evGW0@r²SCAN predicts that LaAlSe2 (Cm) (at 6 GPa) (remark: doubtful) has a calculated energy band gap of 1.00 eV. DFT (PBEsol) predicts that Ti3ZrO (Pm-3m) has a lowest zone-centre optic mode frequency (negative when imaginary) of 194.6 cm^-1. DFT (LDA) predicts that Hg2Cd2S3Te (P4mm) has a calculated energy band gap of 0.00 eV. DFT (LDA) predicts that Zr2PdMn3Al2 (P3m1) (spins ferromagnetic) has a DOS within ~0.2 eV of EF of 1.135 states/eV per atom, a spin polarisation of the electronic states near the Fermi level of -34.18 % and a largest single-site spin moment (m_max) of 2.936 μ_B. WC gives CdAlSbS (R3m) a calculated minimum direct band gap of 0.159 eV. hybrid DFT (HSE06) predicts that PbMnWO6 (P312) (90° spin spiral) has a calculated energy band gap of 2.05 eV. vdW-DF2 gives AgInSe2 (P42/m) (-0.5% uniaxial strain along [100]) a calculated energy band gap of 2.13 eV. Measurements on unstrained AgInSe2 (I-42d) find a band gap of 1.2 eV. DFT (PBEsol) predicts that thortveitite-type Mn2P2O7 (C2/m) has a ΔEf of -2.04 eV/atom. DFT (r2SCAN) predicts that Pb3ZnSe4 (P-43m) has a cell volume per atom of 35.0 Å3/atom. HSE12 gives Rh2PbAs (Pmc21) a DOS within ~0.2 eV of EF of 0.152 states/eV per atom. PET-MAD-S 1.6 (machine-learned potential) gives AgRbK2Cl4 (P2/m) a lowest zone-centre optic mode frequency (negative when imaginary) of -30.53 cm^-1. DFT (PBEsol) predicts that La2STeH2 (P-3m1) (uniaxial strain ∥ [1-100]: +3%) has an electron effective mass m* of 0.32 m_0. vdW-DF3-opt2 gives BaSrHfS4 (Cmmm) (biaxially strained by +1% in the (001) plane, cell otherwise fixed) (remark: doubtful) a directional harmonic mean hole mass ⟨1/mh*⟩⁻¹ of 0.861 m_0. DFT (PBEsol) gives CsKLiSb (P21/m) (lattice fixed to that of CsRbLiSb) an electron effective mass m* of 0.17 m_0. optPBE-vdW gives Nb5Ir4Pd (P4/mmm) a cell volume per atom of 16.3 Å3/atom. PBEsol+DMFT predicts that BaNiO2 (P3121) (lattice fixed to that of BaZnO2) has a calculated energy band gap of 3.33 eV. SevenNet-l3i5 (machine-learned potential) gives Sr2ScAuO6 (Fm-3m) (at 3 GPa) a cell volume per atom of 13.2 Å3/atom. DFT (PBEsol) gives Nb6MnMg (Pm-3) a Voigt–Reuss–Hill shear modulus of 59.78 GPa, a Young's modulus (Voigt–Reuss–Hill average) of 160.9 GPa, a single-crystal elastic constant C11 of 321.6 GPa, a single-crystal elastic constant C12 of 100.3 GPa, a single-crystal elastic constant C44 of 38.57 GPa and a ν_VRH of 0.346. MS-B86bl predicts that PbPtO4 (P2/m) has a cell volume per atom of 12.8 Å3/atom. GW (G0W0 from r²SCAN) predicts that BaCu2Se2 (Pnma) (+3% biaxial strain in the (001) plane) has a strong-absorption onset (α = 10 μm⁻¹) of 2.210 eV, a reflectance at 589 nm of 29.34 %, a n(589 nm) of 3.310, an optical constant k at λ = 589 nm of 0.400, a n(193 nm) of 2.348 and an optical constant k at λ = 193 nm of 1.863. DFT (r2SCAN) predicts that NaCl-type tin arsenide (remark: without LO-TO splitting) has a highest-frequency Γ mode without LO–TO splitting of 80 cm^-1. DFT (PBEsol) predicts that Y2NiGe3 (P6/mmm) (-1.5% biaxial strain in the (11-20) plane) has a DOS within ~0.4 eV of EF of 0.393 states/eV per atom, a strain energy Es of 5.477 meV per atom and an average in-plane stress (σxx + σyy)/2 (tensile > 0) of -3.012 GPa. DFT (PBEsol) gives Fe5Ga2Si (I4/mmm) (biaxially strained by +1.5% in the (001) plane, cell otherwise fixed) a net spin moment of 0.30 μB/atom. sX-LDA gives Ba2MgSeO6 (Fm-3m) a calculated energy band gap of 2.51 eV. r²SCAN+rVV10 gives Ge2O3 (Pnma) an electron effective mass m* of 0.85 m_0. r²SCAN+rVV10 gives La4InGa3O12 (P-1) (remark: doubtful) a directional harmonic mean hole mass ⟨1/mh*⟩⁻¹ of 2.251 m_0. hybrid DFT (HSE06) gives AgNi2IO6 (R3) (remark: not the ground state) a calculated energy band gap of 2.12 eV. DFT (PBEsol) gives TiW2Al5 (P4/mmm) a ΔEf of -0.16 eV/atom. rev-vdW-DF2 gives Ge2SeTe (Pmn21) a cell volume per atom of 25.8 Å3/atom. AM05 gives Ca2AgBiS4 (P2/m) (on the lattice of Ca2AgBiSe4) a calculated energy band gap of 0.92 eV. PET-MAD-S 1.6 (machine-learned potential) gives Ti6RhCu (I4/mmm) (remark: without LO-TO splitting) a highest-frequency Γ mode without LO–TO splitting of 268 cm^-1. DFT (PBEsol) gives CdZnPbSe4 (I-4) (remark: doubtful: the gap is so narrow that the bands may be crossed or inverted) a calculated minimum direct band gap of 0.127 eV.